Calculated properties

r2SCAN+rVV10 gives a single Co adatom on two layers of pseudomorphic Cu on Rh(111) (remark: not checked against measurements; the program warned about an electronic state; the slab's magnetism may be an artefact; the added element's arrangement is assumed) a minimum activation energy for surface diffusion by hopping of 0.016 eV and a surface exchange barrier of 0.621 eV.
r2SCAN+rVV10 gives a lone Ta ad-atom on Zn(0001) (remark: this method missed its lab check on barriers) a minimum activation energy for surface diffusion by hopping of 0.945 eV.
RPBE gives a lone Re ad-atom on Mo(110) (remark: the same calculation in r2SCAN+rVV10 missed its lab check on barriers) a minimum activation energy for surface diffusion by hopping of 0.752 eV.
HSE06//r2SCAN+rVV10 gives the Ti monomer on monolayer WS2 (remark: the same calculation in r2SCAN+rVV10 missed its lab check on barriers; the adatom is metastable, as it's lower once it enters or rearranges the surface; it may sink or react before it hops) a minimum activation energy for surface diffusion by hopping of 0.354 eV.
RPBE predicts that a lone H ad-atom on W(100) (remark: the same calculation in r2SCAN+rVV10 missed its lab check on barriers) has a minimum activation energy for surface diffusion by hopping of 0.410 eV and an adatom migration barrier for hopping in the second most favourable direction of 0.638 eV.
HSE06//r2SCAN+rVV10 predicts that a lone Cu atom adsorbed on H-covered Ge(100)-2×1 (two H per dimer, one on each Ge atom) (remark: the same calculation in r2SCAN+rVV10 missed its lab check on barriers; the adatom is metastable, as it's lower once it enters or rearranges the surface; it may sink or react before it hops; the program warned about an electronic state) has a minimum activation energy for surface diffusion by hopping of 0.729 eV and an adatom migration barrier for hopping in the second most favourable direction of 0.729 eV.
r2SCAN+rVV10 predicts that an isolated silver adatom on the (0001) surface of ruthenium subjected to 3% tensile biaxial strain (remark: not checked against measurements) has a minimum activation energy for surface diffusion by hopping of 0.079 eV.
r2SCAN+rVV10 gives an individual S atom on an uncovered AlN(10-10) substrate (remark: this method missed its lab check on barriers) a minimum activation energy for surface diffusion by hopping of 1.451 eV and an adatom migration barrier for hopping in the second most favourable direction of 1.479 eV.
rev-vdW-DF2 predicts that an individual Al atom on an uncovered TiC(100) substrate (remark: the same calculation in r2SCAN+rVV10 missed its lab check on barriers) has a minimum activation energy for surface diffusion by hopping of 0.445 eV.
GGA-PBEsol gives an isolated Ni adatom on Ir(111) under 3% biaxial compressive strain (remark: not checked against measurements) a minimum activation energy for surface diffusion by hopping of 0.213 eV.
r2SCAN+rVV10 predicts that a single Co adatom on the Cu(111) surface whose outermost layer is one-quarter Zr (remark: not checked against measurements; the adatom is metastable, as it's lower once it enters or rearranges the surface; a lower route may have been missed; functionals disagree on its spin; the added element's arrangement is assumed) has a minimum activation energy for surface diffusion by hopping of 0.547 eV and a surface exchange barrier of 0.698 eV.
GGA-PBEsol gives a single Ag adatom on Mg(0001) (remark: the same calculation in r2SCAN+rVV10 missed its lab check on barriers) a minimum activation energy for surface diffusion by hopping of 0.015 eV.
r2SCAN+rVV10 predicts that an isolated Co adatom on Ag(111) under 1.5% biaxial compressive strain (remark: not checked against measurements) has a minimum activation energy for surface diffusion by hopping of 0.052 eV.
RPBE predicts that a single Ti adatom on Pt(111) under 3% of biaxial compression (remark: not checked against measurements) has a minimum activation energy for surface diffusion by hopping of 0.166 eV.
GGA-PBEsol gives a single Fe adatom on monolayer MoTe2 (remark: the same calculation in r2SCAN+rVV10 missed its lab check on barriers; assumes that the spin changes freely along the path) a minimum activation energy for surface diffusion by hopping of 1.072 eV.
r2SCAN+rVV10 gives a single Mg adatom on bare CoSi2(111), ending in a Si-Co-Si trilayer (remark: this method missed its lab check on barriers) a minimum activation energy for surface diffusion by hopping of 0.798 eV.
GGA-PBEsol gives a single Ag adatom on bare GaAs(110) (remark: the same calculation in r2SCAN+rVV10 missed its lab check on barriers) a minimum activation energy for surface diffusion by hopping of 0.089 eV and an adatom migration barrier for hopping in the second most favourable direction of 0.824 eV.
rev-vdW-DF2 gives an individual palladium atom adsorbed on Si(111) whose outermost atoms are each terminated by one fluorine atom (remark: the same calculation in r2SCAN+rVV10 missed its lab check on barriers; the adatom is metastable, as it's lower once it enters or rearranges the surface; it lies within the top layers, so is no ordinary adatom; the saddle lies beneath the surface; an idealized termination) a minimum activation energy for surface diffusion by hopping of 0.192 eV.
r2SCAN+rVV10 gives a single Sn adatom on bare WC(0001), ending in W (remark: this method missed its lab check on barriers) a minimum activation energy for surface diffusion by hopping of 0.179 eV.
RPBE predicts that a lone N ad-atom on Au(111) (remark: the same calculation in r2SCAN+rVV10 missed its lab check on barriers) has a minimum activation energy for surface diffusion by hopping of 0.599 eV.
HSE06//r2SCAN+rVV10 predicts that Ni adatom on clean wz-ZnO(10-10), single-adatom limit (remark: the same calculation in r2SCAN+rVV10 missed its lab check on barriers; the adatom is metastable, as it's lower once it enters or rearranges the surface) has a minimum activation energy for surface diffusion by hopping of 0.221 eV and an adatom migration barrier for hopping in the second most favourable direction of 1.268 eV.
HSE06//r2SCAN+rVV10 gives isolated P adatom on an h-BN monolayer (remark: the same calculation in r2SCAN+rVV10 missed its lab check on barriers; functionals disagree on its spin) a minimum activation energy for surface diffusion by hopping of 0.003 eV.
rev-vdW-DF2 gives the Cl monomer on monolayer MoSe2 (remark: the same calculation in r2SCAN+rVV10 missed its lab check on barriers) a minimum activation energy for surface diffusion by hopping of 0.118 eV.
r2SCAN+rVV10 gives an individual Ag atom on an uncovered MgO(100) substrate (remark: this method missed its lab check on barriers) a minimum activation energy for surface diffusion by hopping of 0.157 eV.